Calculated properties

[r2SCAN-D4//ωB97X-D3(BJ)] dissociative electron attachment to gas-phase ScCl yielding Cl⁻ and Sc (remark: not checked against measurements; a ground state's spin is unsure): thermochemical threshold energy at 0 K = 1.38 eV
[rev-vdW-DF2] the transition state for diffusion of O into the Si-terminated MnP-type RhSi(011) surface, axes b < a < c, 1.3 O atoms/nm², between its most stable site up to 2.15 Å deep and that 2.15 to 4.3 Å deep: vibrational frequency of O in the fixed host (lower of two modes across the path) = 361 cm⁻¹, vibrational frequency of O in the fixed host (higher of two modes across the path) = 597 cm⁻¹
[rev-vdW-DF2//r2SCAN+rVV10] HCHO adsorbed on a β-Si3N4(0001) surface terminated with 6.0 NH2 nm⁻² and 6.0 NH nm⁻², coverage 0.67 per nm², reacted: CH4NO (with NH2 from the surface, on Si) (remark: not checked against measurements; other products may be lower): reactive adsorption energy from the gas (negative if exothermic) = -1.16 eV
[LDA on r2SCAN+rVV10 geometries] shorted FeCAP made of (001)-oriented Pca21 Hf0.5Zr0.5O2 and W(110) electrodes, 8 cation planes thick, ordered alloy, bcc W strained to fit the film, abrupt single-domain model, polarization counted from cubic fluorite, with 1/2 O added and 1/2 H added for each outermost cation at its top interface, polarized away from the top interface (remark: not checked against measurements): out-of-plane electric field in the film (negative if it opposes the polarization) = 1.0 MV/cm
[r2SCAN + T-matrix and Boltzmann transport] ZnInGaO4 (R3m), Mg substitutional on Ga (Mg_Ga), ordered cell, defect charge -1, defect density 1e20 cm⁻³, scattering by free carriers not included (remark: this method missed its lab check on dopants that give free carriers; the defect's scattering is probably a little low; the real, disordered material conducts heat much less well): mean phonon-defect scattering rate from the force-constant change alone (0.5 THz) = 0.0033 ns⁻¹, mean phonon-defect scattering rate from the force-constant change alone (1 THz) = 0.046 ns⁻¹, mean phonon-defect scattering rate from the force-constant change alone (1.5 THz) = 0.20 ns⁻¹, mean phonon-defect scattering rate from the force-constant change alone (2 THz) = 0.75 ns⁻¹, mean phonon-defect scattering rate from the force-constant change alone (3 THz) = 15 ns⁻¹, mean phonon-defect scattering rate from the force-constant change alone (4 THz) = 9.4 ns⁻¹
[LAK] LuPt (Pnma), crystal structure from r²SCAN, cell edges b, c, a in order of increasing length: product ρλ of resistivity and mean free path (constant mean free path, along a) = 14.9 ×10⁻¹⁶ Ω m², product ρλ of resistivity and mean free path (constant mean free path, along b) = 11.9 ×10⁻¹⁶ Ω m², product ρλ of resistivity and mean free path (constant mean free path, along c) = 22.6 ×10⁻¹⁶ Ω m², product ρλ of resistivity and mean free path (constant mean free path, from the conductivity's mean over directions) = 15.3 ×10⁻¹⁶ Ω m²
[HSE06 on r2SCAN geometries] a-In–Ga–Zn–O with cation ratio In:Ga:Zn = 2:1:3, In atom (neighbours O at 2.10, 2.13, 2.19, 2.20, 2.27 and 2.37 Å; nearest metal In at 3.06 Å; 5.25 Å from the defect) at an O vacancy (charge +1; the missing O was bonded to 2 In and 1 Zn; nearest metals In at 2.1 Å, In at 2.3 Å, Zn at 2.3 Å, In at 3.0 Å and In at 3.2 Å) (remark: a learned potential made the glass; this form is never the stable one in HSE06): net s spin on the atom (in its PAW sphere) = 0.003 electrons, net p spin on the atom (in its PAW sphere) = 0.002 electrons, net d spin on the atom (in its PAW sphere) = 0.001 electrons
[HSE06] alpha-quartz SiO2, Ca substitutional on Si (Ca_Si) (remark: this charge state isn't settled): distance from the Ca atom to its nearest neighbour, O (charge -2) = 2.12 Å, displacement of the Ca atom from the lattice site (charge -2) = 0.29 Å
[RPBE ΔSCF on r2SCAN+rVV10 geometries] clean Mo(110) surface, surface Mo atom (bonded to 10 Mo, and to O of the adsorbate; 0.1 Å above the adsorbate-free surface's top heavy atom; one of 2 alike) beside intact adsorbed CO2, coverage 0.89 × 10¹⁴ cm⁻² (remark: at best metastable, as a reacted form is lower): core-level Mo 3d5/2 binding energy (from the Fermi level, calibrated to one measured line) = 227.85 eV, core-level Mo 3d5/2 binding-energy shift (relative to the substrate's own line) = -0.05 eV
[r2SCAN+rVV10//rev-vdW-DF2] the reaction CH3C(C)C(C)CH3* → CH3C(C)C(C)CH2* + H* on Ru(10-11) (remark: not checked against measurements): reaction energy (each species adsorbed separately) = 0.02 eV
[ωB97X-D3(BJ)] exchange reaction Zn(CH3)2(g) + BH3(g) → ZnH(CH3)(g) + BH2CH3(g): reaction entropy at 298 K and 1 bar = 9.6 J/(mol K), zero-point contribution to the reaction enthalpy = 1.5 kJ/mol
[r²SCAN] monoclinic (P21/c) ZrO2 with Al on 12.5% of the cation sites and Ta on 12.5% of the cation sites, stress-free, one quasi-random Zr24Al4Ta4O64 cell (remark: not checked against measurements): energy relative to the polar Pca21 phase = -51.4 meV per formula unit